Simulation summary

Formula & Space group & System & Functional & Result \\
\hline
In$_{2}$Sr$_{4}$N & I4$_{1}$/amd & (001) surface plane, terminated by In over Sr & r2SCAN & In surface-atom displacement along the outward normal, referenced to the slab center -0.39 Å \\
NiVP & Pnma & (001) surface plane, terminated by V over P & r2SCAN & V surface-atom displacement along the outward normal, referenced to the slab center -0.16 Å \\
YSbF8 & P21/m & (100) surface, ending in F over half a plane of F and Sb & r2SCAN & F surface-atom displacement along the outward normal, referenced to the slab center 0.03 Å \\
europium hexaboride & Pm-3m & (111) surface plane, terminated by 3 B over Eu & r2SCAN & B surface-atom displacement along the outward normal, referenced to the slab center -0.18 Å \\
InSc$_{6}$S$_{3}$ & P2$_{1}$/m & (001) surface plane, terminated by half a layer of Sc over half a layer of S, half a layer of Sc, half a layer of Sc, half a layer of S, half a layer of Sc and In & r2SCAN & Sc surface-atom displacement along the outward normal, referenced to the slab center -0.07 Å \\
double perovskite YBa$_{2}$SbO$_{6}$ & - & (111) surface plane, terminated by half a layer of Y over BaO$_{3}$ & r2SCAN & Y surface-atom displacement along the outward normal, referenced to the slab center -0.22 Å \\
K2NiF4-type barium orthostannate & - & (110) surface plane, terminated by half a layer of O over Ba$_{2}$SnO$_{2}$ & r2SCAN & O surface-atom displacement along the outward normal, referenced to the slab center -0.33 Å \\
Sc4O & Cmce & (001) surface, ending in half a plane of O over Sc & r2SCAN & O surface-atom displacement along the outward normal, referenced to the slab center -0.32 Å \\
antimony selenide & C2/m & (20-1) surface plane, terminated by Se over Sb & r2SCAN+rVV10 & Se surface-atom displacement along the outward normal, referenced to the slab center -0.10 Å \\
gallium(III) selenide & I4$_{1}$md & (110) surface plane, terminated by half a layer of Ga$_{2}$Se$_{2}$ over Se & r2SCAN+rVV10 & Se surface-atom displacement along the outward normal, referenced to the slab center -0.14 Å; Ga surface-atom displacement along the outward normal, referenced to the slab center -0.66 Å \\
PtCuIn4 & P4/mmm & (100) surface, ending in half a plane of CuIn2 over PtIn2 & r2SCAN & Cu surface-atom displacement along the outward normal, referenced to the slab center -0.17 Å; In surface-atom displacement along the outward normal, referenced to the slab center -0.09 Å \\
MnYSe$_{3}$ & Pnma & (001) surface plane, terminated by Se over Y & r2SCAN & Se surface-atom displacement along the outward normal, referenced to the slab center 0.21 Å \\
MnTbSi & P4/nmm & (001) surface plane, terminated by Tb over Si & r2SCAN & Tb surface-atom displacement along the outward normal, referenced to the slab center -0.18 Å \\
LSO & P2$_{1}$/c & (001) surface plane, terminated by O over half a layer of Lu$_{2}$Si$_{2}$O$_{2}$, O, O and O & r2SCAN & O surface-atom displacement along the outward normal, referenced to the slab center -0.03 Å \\
alpha-molybdenum monoboride & - & (103) surface plane, terminated by Mo over Mo and B & r2SCAN & Mo surface-atom displacement along the outward normal, referenced to the slab center -0.20 Å \\
CuC$_{4}$ONH$_{7}$Cl & C2/m & (100) surface plane, terminated by O (out of CuC$_{2}$ONH$_{2}$) over H (out of 3 H), C, CH$_{2}$, 2 H (out of 3 H), CuC$_{2}$NH$_{2}$ (out of CuC$_{2}$ONH$_{2}$) and 2 Cl & r2SCAN+rVV10 & O surface-atom displacement along the outward normal, referenced to the slab center 0.00 Å \\
dinickel germanide & P6$_{3}$/mmc & (10-10) surface plane, terminated by half a layer of Ni over NiGe & r2SCAN & Ni surface-atom displacement along the outward normal, referenced to the slab center -0.33 Å \\
dicalcium cuprate & Immm & (001) surface plane, terminated by O over Ca & r2SCAN & O surface-atom displacement along the outward normal, referenced to the slab center 0.00 Å \\
AlF3 & Pm-3m & (110) surface, ending in half a plane of F over AlF & r2SCAN & F surface-atom displacement along the outward normal, referenced to the slab center 0.20 Å \\
ullmannite-type IrSbSe & - & (210) surface plane, terminated by Sb over Ir & r2SCAN & Sb surface-atom displacement along the outward normal, referenced to the slab center 0.06 Å \\
Tl$_{5}$Te$_{2}$Cl & I4/mcm & (110) surface plane, terminated by half a layer of Tl$_{4}$Te$_{2}$ over 2 Tl & r2SCAN+rVV10 & Tl surface-atom displacement along the outward normal, referenced to the slab center -0.53 Å; Te surface-atom displacement along the outward normal, referenced to the slab center -0.14 Å \\
ZnSrPF & P4/nmm & (101) surface plane, terminated by Sr over ZnF & r2SCAN & Sr surface-atom displacement along the outward normal, referenced to the slab center -0.19 Å \\
SnIn$_{4}$Co$_{2}$Zr$_{4}$ & P2/m & (10-1) surface plane, terminated by In over In & r2SCAN & In surface-atom displacement along the outward normal, referenced to the slab center -0.03 Å \\
CuZr$_{2}$Si$_{4}$ & Cmcm & (010) surface plane, terminated by Si over Zr & r2SCAN & Si surface-atom displacement along the outward normal, referenced to the slab center -0.35 Å \\
TiNiSi-type SnPtLa & Pnma & (001) surface plane, terminated by PtSn over La & r2SCAN & Pt surface-atom displacement along the outward normal, referenced to the slab center -0.45 Å; Sn surface-atom displacement along the outward normal, referenced to the slab center 0.06 Å \\
Zn$_{3}$Ag$_{2}$Y & P6/mmm & (0001) surface plane, terminated by half a layer of Zn over YAg$_{2}$ & r2SCAN & Zn surface-atom displacement along the outward normal, referenced to the slab center -0.28 Å \\
In$_{2}$PtCa & Cmcm & (010) surface plane, terminated by Ca over 2 In & r2SCAN & Ca surface-atom displacement along the outward normal, referenced to the slab center -0.19 Å \\
Nb$_{2}$TaC$_{3}$ & C2/m & (10-1) surface plane, terminated by Nb2TaC3 over Nb2TaC3 & r2SCAN & C surface-atom displacement along the outward normal, referenced to the slab center 0.05 Å; Nb surface-atom displacement along the outward normal, referenced to the slab center -0.13 Å; Ta surface-atom displacement along the outward normal, referenced to the slab center -0.14 Å \\
SrIr2GaSi & P4/nmm & (100) surface, ending in SrIr2GaSi over SrIr2GaSi & r2SCAN & Sr surface-atom displacement along the outward normal, referenced to the slab center 0.14 Å; Ga surface-atom displacement along the outward normal, referenced to the slab center 0.06 Å; Si surface-atom displacement along the outward normal, referenced to the slab center 0.01 Å \\
Zn$_{4}$La & Cmcm & (110) surface plane, terminated by Zn over La & r2SCAN & Zn surface-atom displacement along the outward normal, referenced to the slab center -0.46 Å \\
molybdenum trioxide & Pna2$_{1}$ & (100) surface plane, terminated by O over half a layer of O and Mo & r2SCAN & O surface-atom displacement along the outward normal, referenced to the slab center 0.14 Å \\
chalcopyrite copper gallium diselenide & - & (102) surface plane, terminated by CuGaSe$_{2}$ over CuGaSe$_{2}$ & r2SCAN & Cu surface-atom displacement along the outward normal, referenced to the slab center -0.51 Å \\